Calculated properties

PBEsol + Boltzmann transport with a constant relaxation time predicts that CaIrSi3 [I4mm] (r2SCAN structure) (remark: the same calculation in r2SCAN missed its lab check on Hall coefficients for a constant mean free path) has an ordinary weak-field Hall coefficient at 295 K (negative if electron-like) (field along a) of 2.89 ×10⁻¹⁰ m³/C, an ordinary weak-field Hall coefficient at 295 K (negative if electron-like) (field along c) of 1.19 ×10⁻¹⁰ m³/C and an ordinary weak-field Hall coefficient at 295 K (negative if electron-like) (averaged over directions) of 2.33 ×10⁻¹⁰ m³/C. LAK + Boltzmann transport with a constant mean free path predicts that tetragonal CaNiGe [P4/nmm] (geometry optimized at the r²SCAN level) (remark: the same calculation in r2SCAN missed its lab check; so anisotropic that a polycrystal's value can lie far from the mean) has an ordinary weak-field Hall coefficient at 295 K (negative if electron-like) (field along a) of 1.58 ×10⁻¹⁰ m³/C, an ordinary weak-field Hall coefficient at 295 K (negative if electron-like) (field along c) of 1.50 ×10⁻¹⁰ m³/C and an ordinary weak-field Hall coefficient at 295 K (negative if electron-like) (averaged over directions) of 1.55 ×10⁻¹⁰ m³/C. HSE06 + Boltzmann transport with a constant mean free path predicts that cubic LiRuIn2 [Fm-3m] (geometry optimized at the r²SCAN level) (remark: the same calculation in r2SCAN missed its lab check; the mean Hall coefficient's sign depends on the scattering that is assumed) has an ordinary weak-field Hall coefficient at 295 K (negative if electron-like) of -0.533 ×10⁻¹⁰ m³/C. PBEsol + Boltzmann transport with a constant mean free path gives C49-titanium disilicide (r2SCAN-relaxed structure, a < c < b) (remark: the same calculation in r2SCAN missed its lab check; a component's sign depends on the scattering that is assumed; so anisotropic that a polycrystal's value can lie far from the mean) an ordinary weak-field Hall coefficient at 295 K (negative if electron-like) (field along a) of -8.49 ×10⁻¹⁰ m³/C, an ordinary weak-field Hall coefficient at 295 K (negative if electron-like) (field along b) of 0.388 ×10⁻¹⁰ m³/C, an ordinary weak-field Hall coefficient at 295 K (negative if electron-like) (field along c) of -1.56 ×10⁻¹⁰ m³/C and an ordinary weak-field Hall coefficient at 295 K (negative if electron-like) (averaged over directions) of -3.22 ×10⁻¹⁰ m³/C. PBEsol + Boltzmann transport with a constant mean free path predicts that Ca2Pt2Cd [Immm] (r2SCAN structure, axes a < b < c) (remark: the same calculation in r2SCAN missed its lab check) has an ordinary weak-field Hall coefficient at 295 K (negative if electron-like) (field along a) of -0.772 ×10⁻¹⁰ m³/C, an ordinary weak-field Hall coefficient at 295 K (negative if electron-like) (field along b) of -1.76 ×10⁻¹⁰ m³/C, an ordinary weak-field Hall coefficient at 295 K (negative if electron-like) (field along c) of -1.19 ×10⁻¹⁰ m³/C and an ordinary weak-field Hall coefficient at 295 K (negative if electron-like) (averaged over directions) of -1.24 ×10⁻¹⁰ m³/C. r2SCAN+SOC + Boltzmann transport with a constant mean free path predicts that orthorhombic TaNiB2 [Pnma] (crystal structure from r2SCAN, cell edges b, a, c in order of increasing length) (remark: the same calculation in r2SCAN missed its lab check; a component's sign depends on the scattering that is assumed; so anisotropic that a polycrystal's value can lie far from the mean) has an ordinary weak-field Hall coefficient at 295 K (negative if electron-like) (field along a) of 2.00 ×10⁻¹⁰ m³/C, an ordinary weak-field Hall coefficient at 295 K (negative if electron-like) (field along b) of 9.22 ×10⁻¹⁰ m³/C, an ordinary weak-field Hall coefficient at 295 K (negative if electron-like) (field along c) of 0.040 ×10⁻¹⁰ m³/C and an ordinary weak-field Hall coefficient at 295 K (negative if electron-like) (averaged over directions) of 3.75 ×10⁻¹⁰ m³/C. r2SCAN+SOC + Boltzmann transport with a constant relaxation time predicts that tetragonal Pt2CuIn [P4/mmm] (geometry optimized at the r²SCAN level) (remark: the same calculation in r2SCAN missed its lab check on Hall coefficients for a constant mean free path) has an ordinary weak-field Hall coefficient at 295 K (negative if electron-like) (field along a) of 2.79 ×10⁻¹⁰ m³/C, an ordinary weak-field Hall coefficient at 295 K (negative if electron-like) (field along c) of 7.52 ×10⁻¹⁰ m³/C and an ordinary weak-field Hall coefficient at 295 K (negative if electron-like) (averaged over directions) of 4.37 ×10⁻¹⁰ m³/C. r2SCAN+SOC + Boltzmann transport with a constant relaxation time gives L12 NbZn3 [Pm-3m] (geometry optimized at the r²SCAN level) (remark: the same calculation in r2SCAN missed its lab check on Hall coefficients for a constant mean free path; the mean Hall coefficient's sign depends on the scattering that is assumed) an ordinary weak-field Hall coefficient at 295 K (negative if electron-like) of -2.35 ×10⁻¹⁰ m³/C. LAK + Boltzmann transport with a constant mean free path gives dhcp La [P63/mmc] (r2SCAN structure) (remark: the same calculation in r2SCAN missed its lab check; the structure isn't fully relaxed; the lattice has imaginary phonons at 295 K in one or more functionals) an ordinary weak-field Hall coefficient at 295 K (negative if electron-like) (field along a) of -2.06 ×10⁻¹⁰ m³/C, an ordinary weak-field Hall coefficient at 295 K (negative if electron-like) (field along c) of -3.72 ×10⁻¹⁰ m³/C and an ordinary weak-field Hall coefficient at 295 K (negative if electron-like) (averaged over directions) of -2.61 ×10⁻¹⁰ m³/C. LAK + Boltzmann transport with a constant mean free path predicts that Mo2BC [Cmcm] (r2SCAN structure, axes c < a < b) (remark: the same calculation in r2SCAN missed its lab check; the lattice has imaginary phonons at 295 K in one or more functionals; so anisotropic that a polycrystal's value can lie far from the mean) has an ordinary weak-field Hall coefficient at 295 K (negative if electron-like) (field along a) of -1.47 ×10⁻¹⁰ m³/C, an ordinary weak-field Hall coefficient at 295 K (negative if electron-like) (field along b) of -1.75 ×10⁻¹⁰ m³/C, an ordinary weak-field Hall coefficient at 295 K (negative if electron-like) (field along c) of -2.53 ×10⁻¹⁰ m³/C and an ordinary weak-field Hall coefficient at 295 K (negative if electron-like) (averaged over directions) of -1.92 ×10⁻¹⁰ m³/C. HSE06 + Boltzmann transport with a constant mean free path gives hexagonal CaRh6As4 [P-6m2] (geometry optimized at the r²SCAN level) (remark: the same calculation in r2SCAN missed its lab check) an ordinary weak-field Hall coefficient at 295 K (negative if electron-like) (field along a) of -0.554 ×10⁻¹⁰ m³/C, an ordinary weak-field Hall coefficient at 295 K (negative if electron-like) (field along c) of 3.22 ×10⁻¹⁰ m³/C and an ordinary weak-field Hall coefficient at 295 K (negative if electron-like) (averaged over directions) of 0.705 ×10⁻¹⁰ m³/C. PBEsol + Boltzmann transport with a constant mean free path predicts that orthorhombic SrMg2Pd [Cmcm] (r2SCAN-relaxed structure, a < c < b) (remark: the same calculation in r2SCAN missed its lab check; a component's sign depends on the scattering that is assumed; so anisotropic that a polycrystal's value can lie far from the mean) has an ordinary weak-field Hall coefficient at 295 K (negative if electron-like) (field along a) of -0.339 ×10⁻¹⁰ m³/C, an ordinary weak-field Hall coefficient at 295 K (negative if electron-like) (field along b) of -3.03 ×10⁻¹⁰ m³/C, an ordinary weak-field Hall coefficient at 295 K (negative if electron-like) (field along c) of -0.029 ×10⁻¹⁰ m³/C and an ordinary weak-field Hall coefficient at 295 K (negative if electron-like) (averaged over directions) of -1.13 ×10⁻¹⁰ m³/C.